compound	theory	remark	result
a single Ga adatom on monolayer h-BN	r2SCAN+rVV10	-	distance to the nearest N atom (at its lowest site) 2.72 Å; height above the clean surface's outermost atom (at its lowest site) 2.78 Å; Bader charge (at its lowest site) 0.06 e; magnitude of its Hirshfeld spin moment (at its lowest site) 0.77 μB
isolated Pb adatom on NH-terminated TiN(111) (1 ML NH on the sites of the next N layer)	r2SCAN+rVV10	an idealized termination	distance to the nearest N atom (at the easiest hop's saddle) 2.26 Å; height above the clean surface's outermost atom (at the easiest hop's saddle) 0.81 Å; Bader charge (at the easiest hop's saddle) 0.79 e; magnitude of its Hirshfeld spin moment (at the easiest hop's saddle) 0.35 μB